Formula, System, Method, Remark, Result
bare GaN(101̄0) surface, "neutral As atom on N's site, periodic surface cell, 1.32 nm²", r²SCAN+rVV10, this method missed its lab check, "E_seg(6→surface), negative = favourable -3.10 eV; subsurface segregation energy from layer 6 to layer 2, negative if favored -0.91 eV; E(layer 3) − E(layer 6) -0.38 eV; E_seg, 6th → 4th layer (negative if favorable) -0.09 eV"
pristine GaAs(110) surface with +3.0% strain applied in the surface plane, "neutral Zn atom on Ga's site, periodic surface cell, 1.44 nm²", HSE06-D3(BJ)//r²SCAN+rVV10, r2SCAN+rVV10 missed its lab check; its electronic state is in doubt, "E_seg(6→surface), negative = favourable -0.41 eV; subsurface segregation energy from layer 6 to layer 2, negative if favored -0.02 eV; E(layer 3) − E(layer 6) -0.08 eV; E_seg, 6th → 4th layer (negative if favorable) -0.04 eV"
bare GaP(110) surface, "neutral O atom on P's site, periodic surface cell, 1.25 nm²", RPBE//r²SCAN+rVV10, r2SCAN+rVV10 missed its lab check, "E_seg(6→surface), negative = favourable -0.97 eV; subsurface segregation energy from layer 6 to layer 2, negative if favored -0.32 eV"
H-covered Ge(110), "neutral In atom on Ge's site, periodic surface cell, 1.36 nm²", r²SCAN+rVV10, this method missed its lab check, "E_seg(6→surface), negative = favourable 0.12 eV; subsurface segregation energy from layer 6 to layer 2, negative if favored -0.04 eV; E(layer 3) − E(layer 6) 0.01 eV; E_seg, 6th → 4th layer (negative if favorable) -0.02 eV; E_seg, sixth layer → top layer, with the top-site H released as ½ H₂ gas (negative = favourable) -0.20 eV"
Cl-covered Ge(110), "neutral Bi atom on Ge's site, periodic surface cell, 1.36 nm²", rev-vdW-DF2//r²SCAN+rVV10, r2SCAN+rVV10 missed its lab check; includes the strain of a crowded layer, "E_seg(6→surface), negative = favourable -0.80 eV; subsurface segregation energy from layer 6 to layer 2, negative if favored -0.60 eV; E(layer 3) − E(layer 6) -0.19 eV; E_seg, 6th → 4th layer (negative if favorable) -0.12 eV; E_seg, sixth layer → top layer, with the top-site Cl released as ½ Cl₂ gas (negative = favourable) -0.58 eV"
bare AlSb(110) surface, "neutral N atom on Sb's site, periodic surface cell, 1.61 nm²", r²SCAN+rVV10, this method missed its lab check, "E_seg(6→surface), negative = favourable -0.97 eV; subsurface segregation energy from layer 6 to layer 2, negative if favored -0.62 eV; E(layer 3) − E(layer 6) 0.04 eV; E_seg, 6th → 4th layer (negative if favorable) -0.09 eV"
clean InSb(110), "neutral Bi atom on Sb's site, 1.80 nm² cell", RPBE//r²SCAN+rVV10, r2SCAN+rVV10 missed its lab check, "E_seg(6→surface), negative = favourable -0.27 eV; subsurface segregation energy from layer 6 to layer 2, negative if favored -0.03 eV; E(layer 3) − E(layer 6) -0.04 eV; E_seg, 6th → 4th layer (negative if favorable) -0.01 eV"
bare AlSb(110) surface, "neutral Zn atom on Al's site, periodic surface cell, 1.61 nm²", HSE06-D3(BJ)//r²SCAN+rVV10, r2SCAN+rVV10 missed its lab check; its electronic state is in doubt, "E_seg(6→surface), negative = favourable -0.60 eV; subsurface segregation energy from layer 6 to layer 2, negative if favored 0.01 eV; E(layer 3) − E(layer 6) -0.05 eV; E_seg, 6th → 4th layer (negative if favorable) -0.02 eV"
bare InSb(110) surface, "neutral P atom on Sb's site, periodic surface cell, 1.80 nm²", ωB97M-V//r²SCAN+rVV10, r2SCAN+rVV10 missed its lab check, "E_seg(6→surface), negative = favourable 0.15 eV; subsurface segregation energy from layer 6 to layer 2, negative if favored -0.08 eV; E(layer 3) − E(layer 6) 0.06 eV; E_seg, 6th → 4th layer (negative if favorable) -0.01 eV"
bare InAs(110) surface, "neutral Bi atom on As's site, periodic surface cell, 1.57 nm²", RPBE//r²SCAN+rVV10, r2SCAN+rVV10 missed its lab check, "E_seg(6→surface), negative = favourable -0.71 eV; subsurface segregation energy from layer 6 to layer 2, negative if favored -0.10 eV; E(layer 3) − E(layer 6) -0.13 eV; E_seg, 6th → 4th layer (negative if favorable) -0.01 eV"
clean AlAs(110), "neutral Si atom on Al's site, 1.36 nm² cell", rev-vdW-DF2//r²SCAN+rVV10, r2SCAN+rVV10 missed its lab check, "E_seg(6→surface), negative = favourable -0.65 eV; subsurface segregation energy from layer 6 to layer 2, negative if favored -0.41 eV; E(layer 3) − E(layer 6) -0.33 eV; E_seg, 6th → 4th layer (negative if favorable) -0.22 eV"